Simulation summary

At the a collision-limit estimate on ωB97M(2)//PBE0-D3(BJ) level, the gas-phase reaction PCl2(NHtBu) → PCl2 + NHtBu (remark: not checked against measurements) shows a log10 of the upper-bound first-order rate constant (s⁻¹) in the high-pressure limit at 200 °C of -16.6, a log10 of the upper-bound first-order rate constant (s⁻¹) in the high-pressure limit at 300 °C of -10.2 and a log10 of the upper-bound first-order rate constant (s⁻¹) in the high-pressure limit at 400 °C of -5.7. According to a collision-limit estimate on CCSD(T)//PBE0-D3(BJ), the gas-phase reaction InH2(OEt) → InH(OEt) + H (remark: not checked against measurements) has a log10 of the upper-bound first-order rate constant (s⁻¹) in the high-pressure limit at 200 °C of -15.8, a log10 of the upper-bound first-order rate constant (s⁻¹) in the high-pressure limit at 300 °C of -10.1 and a log10 of the upper-bound first-order rate constant (s⁻¹) in the high-pressure limit at 400 °C of -6.2. At the a collision-limit estimate on ωB97M-V//PBE0-D3(BJ) level, the gas-phase reaction SnMe2(OH)2 → SnMe2(OH) + OH (remark: not checked against measurements) shows a log10 of the upper-bound first-order rate constant (s⁻¹) in the high-pressure limit at 200 °C of -25.5, a log10 of the upper-bound first-order rate constant (s⁻¹) in the high-pressure limit at 300 °C of -17.9 and a log10 of the upper-bound first-order rate constant (s⁻¹) in the high-pressure limit at 400 °C of -12.6. According to a collision-limit estimate on PBE0-D3(BJ), the gas-phase reaction Mg(acac)2(py) → Mg(acac)2 + pyridine (acac: acetylacetonato, py: pyridine) (remark: not checked against measurements) has a log10 of the upper-bound first-order rate constant (s⁻¹) in the high-pressure limit at 200 °C of 11.5 and a log10 of the upper-bound first-order rate constant (s⁻¹) in the high-pressure limit at 300 °C of 12.7. According to a collision-limit estimate on PBE0-D3(BJ), the gas-phase reaction Ni(allyl)(hfac) → Ni(allyl) + hfac (hfac: hexafluoroacetylacetonato) (remark: not checked against measurements) has a log10 of the upper-bound first-order rate constant (s⁻¹) in the high-pressure limit at 200 °C of -30.4, a log10 of the upper-bound first-order rate constant (s⁻¹) in the high-pressure limit at 300 °C of -21.4 and a log10 of the upper-bound first-order rate constant (s⁻¹) in the high-pressure limit at 400 °C of -15.0. According to a collision-limit estimate on ωB97M(2)//PBE0-D3(BJ), the gas-phase reaction MoCl5I → MoCl5 + I (remark: not checked against measurements; at the collision or kT/h limit) has a log10 of the upper-bound first-order rate constant (s⁻¹) in the high-pressure limit at 200 °C of 13.0. At the a collision-limit estimate on ωB97M(2)//PBE0-D3(BJ) level, the gas-phase reaction BBr3(NCMe) → BBr3 + MeCN (NCMe: acetonitrile) (remark: not checked against measurements; at the collision or kT/h limit) shows a log10 of the upper-bound first-order rate constant (s⁻¹) in the high-pressure limit at 200 °C of 13.0 and a log10 of the upper-bound first-order rate constant (s⁻¹) in the high-pressure limit at 300 °C of 13.1. At the a collision-limit estimate on ωB97M-V//PBE0-D3(BJ) level, the gas-phase reaction SbHCl2 → SbCl2 + H (remark: not checked against measurements) shows a log10 of the upper-bound first-order rate constant (s⁻¹) in the high-pressure limit at 200 °C of -11.8, a log10 of the upper-bound first-order rate constant (s⁻¹) in the high-pressure limit at 300 °C of -6.8 and a log10 of the upper-bound first-order rate constant (s⁻¹) in the high-pressure limit at 400 °C of -3.4. At the a collision-limit estimate on CCSD(T)//PBE0-D3(BJ) level, the gas-phase reaction ZrBr3 → ZrBr2 + Br (remark: not checked against measurements; a ground state's spin is unsure) shows a log10 of the upper-bound first-order rate constant (s⁻¹) in the high-pressure limit at 200 °C of -32.2, a log10 of the upper-bound first-order rate constant (s⁻¹) in the high-pressure limit at 300 °C of -23.6 and a log10 of the upper-bound first-order rate constant (s⁻¹) in the high-pressure limit at 400 °C of -17.6. At the a collision-limit estimate on ωB97M(2)//PBE0-D3(BJ) level, the gas-phase reaction GeMe3(NCO) → GeMe3 + NCO (remark: not checked against measurements) shows a log10 of the upper-bound first-order rate constant (s⁻¹) in the high-pressure limit at 200 °C of -31.6, a log10 of the upper-bound first-order rate constant (s⁻¹) in the high-pressure limit at 300 °C of -22.9 and a log10 of the upper-bound first-order rate constant (s⁻¹) in the high-pressure limit at 400 °C of -16.8. At the a collision-limit estimate on PBE0-D3(BJ) level, the gas-phase reaction AsH2 → AsH + H (remark: not checked against measurements) shows a log10 of the upper-bound first-order rate constant (s⁻¹) in the high-pressure limit at 200 °C of -15.7, a log10 of the upper-bound first-order rate constant (s⁻¹) in the high-pressure limit at 300 °C of -10.2 and a log10 of the upper-bound first-order rate constant (s⁻¹) in the high-pressure limit at 400 °C of -6.3. According to a collision-limit estimate on PBE0-D3(BJ), the gas-phase reaction InMe2Et → InMeEt + Me (remark: not checked against measurements) has a log10 of the upper-bound first-order rate constant (s⁻¹) in the high-pressure limit at 200 °C of -10.4, a log10 of the upper-bound first-order rate constant (s⁻¹) in the high-pressure limit at 300 °C of -5.4 and a log10 of the upper-bound first-order rate constant (s⁻¹) in the high-pressure limit at 400 °C of -2.0.